| formula | system | method | remark | surface stress component parallel to the 7.33 Å lattice vector (positive = tensile) [N/m] | tension-positive surface stress at right angles to the cell's 7.33 Å side [N/m] | shear surface stress along the 7.33 Å cell edge (absolute value) [N/m] |
|---|---|---|---|---|---|---|
| slab model of the monoclinic ZrO2 (111) surface (P21/c, free-standing, 8 cation layers) | surface oxygen replaced by fluorine (2 F per O), 4 O exchanged per side per 49 Å² | r²SCAN+rVV10 | not checked against measurements | 0.07 | 1.83 | 0.81 |